{"formula": "CaZr(AsO4)2", "sg": "I-4m2", "xc": "DFT (r2SCAN)", "per-axis rms displacement of Ca atoms from equilibrium at 298 K [Å]": 0.070, "per-axis rms displacement of Zr atoms from equilibrium at 298 K [Å]": 0.063, "per-axis rms displacement of As atoms from equilibrium at 298 K [Å]": 0.062, "per-axis rms displacement of O atoms from equilibrium at 298 K [Å]": 0.090}
{"formula": "CaZn(TeO3)2", "sg": "C2/c", "xc": "r²SCAN+rVV10", "per-axis rms displacement of Ca atoms from equilibrium at 298 K [Å]": 0.120, "per-axis rms displacement of Zn atoms from equilibrium at 298 K [Å]": 0.127, "per-axis rms displacement of Te atoms from equilibrium at 298 K [Å]": 0.110, "per-axis rms displacement of O atoms from equilibrium at 298 K [Å]": 0.143}
{"formula": "AgZnGaSe3", "sg": "Cm", "xc": "r²SCAN+rVV10", "per-axis rms displacement of Ag atoms from equilibrium at 298 K [Å]": 0.175, "per-axis rms displacement of Zn atoms from equilibrium at 298 K [Å]": 0.128, "per-axis rms displacement of Ga atoms from equilibrium at 298 K [Å]": 0.112, "per-axis rms displacement of Se atoms from equilibrium at 298 K [Å]": 0.117}
{"formula": "Ho2Cu(SO4)2(TeO3)2", "sg": "P-1", "xc": "DFT (r2SCAN)", "per-axis rms displacement of Ho atoms from equilibrium at 298 K [Å]": 0.077, "per-axis rms displacement of Cu atoms from equilibrium at 298 K [Å]": 0.084, "per-axis rms displacement of Te atoms from equilibrium at 298 K [Å]": 0.078, "per-axis rms displacement of S atoms from equilibrium at 298 K [Å]": 0.080, "per-axis rms displacement of O atoms from equilibrium at 298 K [Å]": 0.103}
{"formula": "La2Cu2O5", "sg": "C2/m", "xc": "DFT (r2SCAN)", "per-axis rms displacement of La atoms from equilibrium at 298 K [Å]": 0.072, "per-axis rms displacement of Cu atoms from equilibrium at 298 K [Å]": 0.074, "per-axis rms displacement of O atoms from equilibrium at 298 K [Å]": 0.090}
{"formula": "Zn3CoAl8O16", "sg": "P-4m2", "xc": "r²SCAN+U", "per-axis rms displacement of Zn atoms from equilibrium at 298 K [Å]": 0.064, "per-axis rms displacement of Co atoms from equilibrium at 298 K [Å]": 0.062, "per-axis rms displacement of Al atoms from equilibrium at 298 K [Å]": 0.057, "per-axis rms displacement of O atoms from equilibrium at 298 K [Å]": 0.062}
{"formula": "ordered Hf0.875Zr0.125O2", "sg": "P1", "xc": "DFT (r2SCAN)", "per-axis rms displacement of Hf atoms from equilibrium at 298 K [Å]": 0.053, "per-axis rms displacement of Zr atoms from equilibrium at 298 K [Å]": 0.054, "per-axis rms displacement of O atoms from equilibrium at 298 K [Å]": 0.068}
{"formula": "TcO2", "sg": "P21/c", "xc": "DFT (r2SCAN)", "per-axis rms displacement of Tc atoms from equilibrium at 298 K [Å]": 0.051, "per-axis rms displacement of O atoms from equilibrium at 298 K [Å]": 0.070}